freestanding ZrO2 membrane with (001) faces and 6 cation layers, derived from the tetragonal P42/nmc polymorph, Miller indices referred to a 3.6 × 3.6 × 5.2 Å cell, 1 NH3 adsorbed per 26 Å² surface cell on each side | PBEsol on r²SCAN+rVV10 geometries (remark: not checked against measurements; the film left that phase as it relaxed, and what it became depends on the search; sensitive to the arrangement of H) | absolute value of the vacuum-level discontinuity across the film 0.03 eV
freestanding HfO2 membrane with (001) faces and 4 cation layers, derived from the tetragonal P42/nmc polymorph, Miller indices referred to a 3.6 × 3.6 × 5.2 Å cell, 2 H2O adsorbed per 25 Å² surface cell on each side | PBEsol on r²SCAN+rVV10 geometries (remark: not checked against measurements; the film left that phase as it relaxed, and what it became depends on the search; sensitive to the arrangement of H) | absolute value of the vacuum-level discontinuity across the film 0.00 eV
freestanding Hf0.5Zr0.5O2 membrane with (101) faces and 5 cation layers, derived from the tetragonal P42/nmc polymorph, indexed with a = 3.6 Å, b = 3.6 Å, c = 5.2 Å, alternating Hf/Zr layers, coverage of 1 HF per 45 Å² surface cell on each side | PBEsol on r²SCAN+rVV10 geometries (remark: not checked against measurements; sensitive to the arrangement of H) | absolute value of the vacuum-level discontinuity across the film 0.08 eV